{"compound": "MgFe₃C", "space_group": "Pm-3m, #221", "method": "DFT-r2SCAN", "remark": "doubtful", "atomic volume [Å³/atom]": 11.8}
{"compound": "Pd8SnAs2", "space_group": "P-1", "system": "Au substituting for Pd (13-fold site), 1 in 24", "method": "DFT-r2SCAN", "lattice constant a [Å]": 4.806, "b lattice parameter [Å]": 5.743, "lattice parameter c [Å]": 7.290, "avg. dopant–NN distance (13 neighbors) [Å]": 2.926, "relative variation of the volume per atom [%]": 0.602}
{"compound": "Mn₃Co₃Si₂(11-20)", "space_group": "R3m, #160", "system": "5.9 Å film", "method": "DFT-PBEsol", "remark": "doubtful: the cells may be in different spin or electronic states, so their differences needn't come from the stated change", "vacuum work function [eV]": 4.86}
{"compound": "monoclinic As₂Se₃", "space_group": "P2₁/c, #14", "system": "selenium-site sulfur (S_Se) (site 1 of 3), 1 in 24", "method": "r2SCAN+D3(BJ)", "substitutional energy [eV]": -0.21}